First-principles data

- PrFeGe2O7 (P2_1/c): r2SCAN+U elastic constant C46 -3.3 GPa
- Zr2N2Se (P-3m1): r2SCAN elastic constant C11 270 GPa, elastic constant C12 128 GPa, elastic constant C13 93.1 GPa, elastic constant C33 263 GPa, elastic constant C44 96.3 GPa, elastic constant C14 13.8 GPa
- BaZnCrF7 (P2_1/c): r2SCAN+U elastic constant C11 90.2 GPa, elastic constant C12 51.4 GPa, elastic constant C13 48.0 GPa, elastic constant C22 103 GPa, elastic constant C23 44.6 GPa, elastic constant C33 123 GPa
- C7H4BClF3KO (P21/c): r2SCAN+rVV10 elastic constant C11 29.3 GPa, elastic constant C12 13.1 GPa, elastic constant C13 4.8 GPa, elastic constant C22 32.2 GPa, elastic constant C23 5.5 GPa, elastic constant C33 30.9 GPa
- C19H17N (P2_1): r2SCAN+rVV10 elastic constant C46 0.7 GPa
- YMg4Ag (Pmma): r2SCAN elastic constant C44 38.6 GPa, elastic constant C55 28.8 GPa, elastic constant C66 55.7 GPa
- NbVFe (Amm2): r2SCAN elastic constant C11 300 GPa, elastic constant C12 116 GPa, elastic constant C13 116 GPa, elastic constant C22 294 GPa, elastic constant C23 123 GPa, elastic constant C33 295 GPa
- PbSO3 (P21/m): r2SCAN elastic constant C46 2.3 GPa
- Rb4Ag2SbP (Amm2): r2SCAN+rVV10 elastic constant C11 28.7 GPa, elastic constant C12 7.0 GPa, elastic constant C13 22.1 GPa, elastic constant C22 44.4 GPa, elastic constant C23 11.1 GPa, elastic constant C33 38.3 GPa
- Y3ScS4 (Cmmm): r2SCAN elastic constant C11 165 GPa, elastic constant C12 30.1 GPa, elastic constant C13 107 GPa, elastic constant C22 244 GPa, elastic constant C23 30.1 GPa, elastic constant C33 164 GPa
- ZrRhGa5 (P4/mmm): r2SCAN elastic constant C11 203 GPa, elastic constant C12 53.5 GPa, elastic constant C13 88.6 GPa, elastic constant C33 209 GPa, elastic constant C44 52.0 GPa, elastic constant C66 38.4 GPa
- C2H10Ga2Ge4N2O12 (P-1): r2SCAN+rVV10 elastic constant C44 17.8 GPa, elastic constant C55 38.8 GPa, elastic constant C66 26.8 GPa, elastic constant C14 -3.0 GPa, elastic constant C15 16.9 GPa, elastic constant C16 7.1 GPa